Simulation summary

Q: What does ωB97X-D3(BJ) give for the vapor-phase reaction between the acetylacetonato complex Rh(acac) and H2S yielding RhH(acac)(SH) (acac: acetylacetonate)?
A: The net atomic charge of Rh in the product from Hirshfeld population analysis is 0.39 e.

Task: estimate the CCSD(T)//ωB97X-D3(BJ) result for the gas-phase dissociation Mo(MeCp)(CO) → Mo(MeCp) + CO (remark: not checked against measurements; some of this molecule's thresholds have a large triples correction; a ground state's spin is unsure).
Answer: 0 K bond dissociation energy 2.35 eV

Q: What does r2SCAN give for a Ga atom (bonded to 5 O at 1.87 to 2.01 Å) in amorphous Ga-Zn-O with Ga:Zn = 5:1 (defect-free, quenched sample 6) (remark: such values missed their lab check; a learned potential made the glass; the sign means little, as η is near 1)?
A: The ⁷¹Ga quadrupolar coupling constant C_Q is -8.0 MHz and the ηQ is 0.99.

Task: estimate the transition-state theory with Eckart tunneling on PBE0-D3(BJ)//ωB97X-D3(BJ) result for the gas-phase reaction SiH(CH3)3 + CH3SH → Si(CH3)3(SCH3) + H2 (remark: the same calculation in ωB97M-V missed its lab check on rates).
Answer: log10 k at 100 °C (high-pressure limit, k in cm³ molecule⁻¹ s⁻¹) -37.3, log10 k at 200 °C (high-pressure limit, k in cm³ molecule⁻¹ s⁻¹) -32.5, log10 k at 300 °C (high-pressure limit, k in cm³ molecule⁻¹ s⁻¹) -29.3 and log10 k at 400 °C (high-pressure limit, k in cm³ molecule⁻¹ s⁻¹) -27.0

Task: estimate the LAK on r²SCAN geometries result for an O atom (of a hydroxyl; neighbours In at 2.20 Å (which has 6 O), In at 2.22 Å (6 O), In at 2.37 Å (6 O); H at 1.020 Å; 1.02 Å from the defect) at interstitial H (charge -1; as a hydroxyl; nearest metals In at 2.5 Å, In at 2.5 Å, In at 2.7 Å, Zn at 2.8 Å and In at 2.9 Å) in amorphous In-Zn-O with In:Zn = 1:1 (remark: such values missed their lab check; a learned potential made the glass; it may ionize in a larger cell; metals trap two of the electrons, and in HSE06 such forms are almost never as stable as charge +1).
Answer: ¹⁷O C_Q -4.86 MHz and ηQ 0.21

Task: estimate the LDA result for a bilayer of GaSe-type Ga2SeTe (Se-Ga-Ga-Te from the bottom) on ZrSe2 in AbC BaaB stacking (sites lettered from the bottom, anions in capitals, strained to a common lattice) (remark: not checked against measurements; rough, as the gap is nearly or fully closed).
Answer: valence band edge referenced to the upper vacuum level -4.878 eV and CBM vs. vacuum (top surface) -4.879 eV

Q: What does HSE06 give for the C–N complex (CB–NB) in hexagonal BN (at the measured lattice, charge -1, C1 symmetry) (remark: the structure may be metastable in r2SCAN)?
A: The defect bond length d_C-N (shortest) is 1.276 Å and the mean separation of the defect's nitrogen atom from 2 neighbouring nitrogen atoms is 1.443 Å.

Task: estimate the HSE06 on r²SCAN+rVV10 geometries result for polar orthorhombic (Pca21) ZrO2 with Nd on 6.25% of the cation sites and compensating vacancies on 1.56% of the O sites ((001) film at -2% biaxial strain, one quasi-random Zr30Nd2O63 cell, uniform polarization reversal with the polar and spacer layers swapping roles) (remark: not checked against measurements).
Answer: transition-state energy for polarization switching, relative to the initial polar state 35.3 meV per formula unit

Q: What does TASK on r²SCAN+rVV10 geometries give for a ferroelectric Pca2_1 ZrO2(001) film sandwiched between W(110) electrodes under short-circuit conditions (8 cation planes thick, bcc W strained to fit the film, abrupt single-domain model, polarization counted from cubic fluorite, with 1/2 N added for each outermost cation at its top interface, polarized toward the top interface) (remark: not checked against measurements)?
A: The shift in the top-electrode electron injection barrier, referenced to the stoichiometric interface is -0.50 eV.

Task: estimate the PBEsol result for zinc blende AlN with Mg on 4.17% of the cation sites and Ge on 4.17% of the cation sites (stress-free, one quasi-random Al44Mg2Ge2N48 cell) (remark: not checked against measurements).
Answer: total energy difference with respect to the wurtzite phase 52.1 meV per formula unit

Task: estimate the r²SCAN+rVV10 result for the reaction O-H* + Ti(OMe)4 → O-Ti(OMe)3* + MeOH (first ligand exchange) on α-cristobalite SiO2(101) with 4.9 single silanols per nm² (1.63 nm² cell).
Answer: TS bond length of the new H-O bond 1.34 Å, TS bond length of the new Ti-O bond 2.24 Å, TS bond length of the scissile O-H bond 1.11 Å and TS bond length of the scissile Ti-O bond 2.11 Å

Task: estimate the r2SCAN result for an O atom (bonded to 1 In and 2 Ga; 3.82 Å from the defect) at interstitial H (charge +1; as a hydroxyl; nearest metals Ga at 2.5 Å, Ga at 2.5 Å, Zn at 2.6 Å, In at 2.7 Å and In at 2.7 Å) in amorphous In-Ga-Zn oxide (In:Ga:Zn = 2:1:2) (remark: such values missed their lab check; a learned potential made the glass; includes a lasting rearrangement of the glass).
Answer: ¹⁷O C_Q 5.27 MHz and ηQ 0.46

Task: estimate the r²SCAN molecular dynamics result for a recoil event initiated on the sulfur sublattice of WS2 (2H polytype, bonded to 3 W, 168-atom cell at 0 K, at r2SCAN+rVV10's lattice, kicked about 3° off [11-20], 47° from pointing at a bonded neighbour, on a line that passes 0.2 Å from the S atom 3.2 Å ahead, one trajectory after a recoil of 24.8 eV).
Answer: E_kin of the PKA at 444.04 fs 1.22 eV and E_kin of the PKA at 664.99 fs 0.53 eV

Task: estimate the G0W0@ωB97X-D3(BJ)//ωB97X-D3(BJ) result for gaseous GeMe3(NiPr2) (name: (diisopropylamino)trimethylgermane).
Answer: binding energy of occupied level 7, counted from the highest, with levels of like energy grouped 13.4 eV, binding energy of occupied level 8, counted from the highest, with levels of like energy grouped 13.7 eV, binding energy of occupied level 9, counted from the highest, with levels of like energy grouped 14.1 eV, binding energy of occupied level 10, counted from the highest, with levels of like energy grouped 14.3 eV, binding energy of occupied level 11, counted from the highest, with levels of like energy grouped 14.7 eV and binding energy of occupied level 12, counted from the highest, with levels of like energy grouped 15.2 eV

Task: estimate the HISS result for the C–Ti complex (CSi–TiSi) in beta-Si3N4 (net spin 1 μB at charge -1 and 0 μB at charge -2, in a metastable form at charge -2) (remark: it has rearranged away from the named sites).
Answer: generalised configuration coordinate offset ΔQ between the -1 and -2 charge states 5.39 amu^½ Å and maximum displacement of any atom between the q = -1 and q = -2 geometries 0.64 Å

Q: What does r²SCAN ΔSCF on r²SCAN+rVV10 geometries give for a surface Zn atom (bonded to 4 O, and to O of the adsorbate; 1.4 Å below the adsorbate-free surface's top heavy atom) beside reacted HCOOH (split into CHO2 (on Zn) and H (on O)) on hydroxylated hexagonal (wurtzite) ZnO(10-10) with terminal OH at 3.0, bridging OH at 3.0 and H2O at 3.0 per nm² (coverage 0.75 per nm²) (remark: its calibration, in a metal, may not carry over; other products may be lower)?
A: The Zn 2p3/2 binding energy (referenced to the vacuum level of the adsorbate-free surface, calibrated to one measured line) is 1026.16 eV.

Q: What does r²SCAN + T-matrix and Boltzmann transport give for a substitutional Cu impurity at the C site (CuC) in 3C-SiC (charge +2, 1 unpaired electron, no free-carrier scattering, 1e20 defects/cm³, 300 K, relaxation-time approximation) (remark: this method missed its lab check on dopants that give free carriers; the defect's scattering is probably a little low; leaves out scattering by the defect's spin or reorientation; may not be converged in the phonon mesh; rough, as its electronic state depends on the k-points)?
A: The phonon frequency f_50 at 50% of the accumulated κph is 1.9 THz and the phonon mean free path ℓ at which the normalised accumulated κ is 50% is 1200 nm.

Task: estimate the PBEsol ΔSCF on r²SCAN+rVV10 geometries result for a C atom (bonded to O and Ru, and to 3 W of the surface; one of 2 alike) of intact adsorbed tricarbonyl(1,3-cyclohexadiene)ruthenium on bare W(110) (coverage 0.88 per nm²) (remark: its lab check passed, but had no case like this; partly dissociated, with a bond stretched by over 18%).
Answer: EB(C 1s) (EF = 0, calibrated to one experimental line) 284.92 eV

Task: estimate the RPBE//rev-vdW-DF2 result for Ru(C2H5)Cp(CO)2 adsorbed on Ru(0001) precovered with 7.5 NH per nm² (1.59 nm² cell) (remark: the same calculation in rev-vdW-DF2 missed its lab check on clean surfaces; the layer has a lower arrangement that the search missed).
Answer: adsorption energy E_ads (negative = bound) 0.93 eV and weakening of adsorption relative to the clean surface (positive if weaker) 1.27 eV

Task: estimate the r²SCAN+rVV10 result for a surface O atom (bonded to 3 La, and to Al of the adsorbate; 0.3 Å below the adsorbate-free surface's top heavy atom) beside the adsorbed product of the step O-H* + AlMe3 → O-AlMe2* + CH4 on hydroxylated hexagonal La2O3(0001) (10.0 OH/nm²) (coverage 0.83 per nm²) (remark: one of several forms of this termination; the surface is metastable, as it has a lower form; the product may have lower forms).
Answer: d_min(O–La) 2.43 Å, d_max(O–La) 2.96 Å and d(O–Al_ads) 1.76 Å

Q: What does r2SCAN give for an O atom (bonded to 2 In and 1 Ga; 2.79 Å from the defect) at interstitial H (charge -1; as H on metal; nearest metals Ga at 1.6 Å, In at 2.4 Å, In at 3.1 Å, In at 3.3 Å and Ga at 3.6 Å) in amorphous In-Ga-O with In:Ga = 3:1 (remark: such values missed their lab check; a learned potential made the glass; usually not the lowest form at this charge; includes a lasting rearrangement of the glass)?
A: The ¹⁷O C_Q is 5.66 MHz and the ηQ is 0.32.

Q: What does RPBE//rev-vdW-DF2 give for the elementary step TaBr5* → TaBr4* + Br* on the Si termination of TaSi2(10-12) at 13.8 nm⁻² H precoverage (1.53 nm² cell) (remark: it may split as it lands; the reactant is unbound in this method, so this means little)?
A: The activation energy from the adsorbed reactant is 0.65 eV.

Q: What does DD-PBE0 on r²SCAN geometries give for Au interstitial in a-InGaZnO4 (Fermi level at mid-gap) (remark: not checked against measurements; a learned potential made the glass)?
A: The thermodynamically stable charge state is 1 e.

Task: estimate the binary-encounter-Bethe (BEB) theory on G0W0 levels//ωB97X-D3(BJ) result for gaseous PtO(OH) (name: hydroxooxoplatinum) (remark: not checked against measurements).
Answer: Maxwellian-averaged ionization rate coefficient at an electron temperature of 2 eV 1.8e-16 m³/s, Maxwellian-averaged ionization rate coefficient at an electron temperature of 3 eV 1.6e-15 m³/s, Maxwellian-averaged ionization rate coefficient at an electron temperature of 5 eV 1.1e-14 m³/s and Maxwellian-averaged ionization rate coefficient at an electron temperature of 10 eV 6.1e-14 m³/s

Q: What does r2SCAN give for Ge_2O≡Ge dangling bond near the Ge(001)/GeO2 interface (0.9 Å into the Ge from interface 1, total charge 0, reaction: Ge• + HF → Ge-F + H) (remark: one path at one site in one model; an end point may not be fully relaxed; the path dips below its end; not checked against measurements)?
A: The EFS − E(DB⁰) − E(HF, gas) is 1.26 eV.

Task: estimate the HSE06 result for interstitial Cr (Cr_i) in Mg3CdTe4 (space group #215) (an ordered alloy) (remark: a lower state may be missing; this method missed its lab check on levels).
Answer: ZPL position for electron capture by a center of charge +2 2.40 eV, relaxation energy for electron capture in charge state +2 0.29 eV, mean phonon energy of the q → q − 1 electron-capture transition with q = +2 21 meV, S (Huang–Rhys, lower bound) for e⁻ capture at q = +2 13.8, classical NMP barrier (e⁻ capture, initial charge state +2) 3.88 eV and PL peak position for radiative electron capture by the +2 charge state 2.11 eV

Q: What does HSE06 on r²SCAN+rVV10 geometries give for tetragonal (P42/nmc) Hf0.5Zr0.5O2:Er with Er at a cation-site fraction of 6.25% and compensating V_O at an O-site fraction of 1.56% (clamped to the polar phase's (001) plane at 0% biaxial strain, in its own lowest orientation, one quasi-random Hf15Zr15Er2O63 cell) (remark: the same calculation in r2SCAN+rVV10 missed its lab check; the tetragonal cell is distorted, and is tetragonal only on average)?
A: The energy relative to the polar o-phase (Pca2_1) film is 28.8 meV per formula unit.

Q: What does r2SCAN give for a Ga atom (with a share of the trapped electrons; neighbours O at 1.89, 1.92 and 1.94 Å; nearest metal Zn at 2.46 Å; 1.58 Å from the defect) at an O vacancy holding one H (charge -1; as H on metal; the missing O was bonded to 1 Ga and 3 Zn; nearest metals Ga at 1.6 Å, Zn at 1.7 Å, Zn at 2.1 Å, Zn at 2.2 Å and Zn at 3.0 Å) in amorphous Ga-Zn-O with Ga:Zn = 1:5 (remark: a learned potential made the glass; it may ionize in a larger cell; metals trap two of the electrons, and in HSE06 such forms are almost never as stable as charge +1)?
A: The increase in s-electron count within the atomic sphere relative to the same atom without the defect is 0.10.

Q: What does rev-vdW-DF2 give for AlH(iPr-amd) adsorbed on Al-terminated Ni2Al3(10-11) (iPr-amd: N,N'-diisopropylacetamidinate)?
A: The work-function difference between the surface with and without the adsorbate, one adsorbate per 1.93 nm² is -0.35 eV and the highest harmonic wavenumber of the adsorbate is 3035 cm⁻¹.

Task: estimate the ωB97M-V/C-PCM//B3LYP-D4 result for the aqueous cleavage of the Si-C bond of SiH-CH2 at a corner of the cage Si4(CH2)6, whose other corners bear H (a cluster model of SiC) by water (3 further explicit waters, in pure water, associative path) (remark: this method missed its lab check).
Answer: Gibbs energy change ΔG for forming the prereaction complex from the separated reactants at 25 °C 29.7 kJ/mol, Gibbs energy of the addition intermediate at 25 °C measured from the isolated reactants 196.4 kJ/mol, ΔG_TS2 relative to the free reactants (Si-C breaking with H transfer, T = 25 °C) 234.3 kJ/mol and ΔG of the product complex vs. separated reactants (25 °C) -45.2 kJ/mol

Q: What does CCSD(T)//ωB97X-D3(BJ) give for the gas-phase ion-pair formation e⁻ + InF3(SMe2) → InF2(SMe2)⁺ + F⁻ + e⁻ (remark: not checked against measurements)?
A: The thermodynamic threshold (T = 0 K) is 8.70 eV.

Task: estimate the r2SCAN result for cleavage on the (11-20) plane of TaN (space group P-62m) (ε-phase structure, cut between atomic planes 1.58 Å apart, with N outermost on one side and Ta on the other) (remark: r2SCAN probably overstates the clean faces' magnetism).
Answer: unrelaxed E_sep (opening δ = 1.05 Å) 4.638 J/m^2, unrelaxed E_sep (opening δ = 1.4 Å) 5.566 J/m^2, unrelaxed E_sep (opening δ = 1.9 Å) 6.087 J/m^2, unrelaxed E_sep (opening δ = 2.6 Å) 6.329 J/m^2, unrelaxed E_sep (opening δ = 3.6 Å) 6.436 J/m^2 and decohesion energy for complete rigid separation 6.510 J/m^2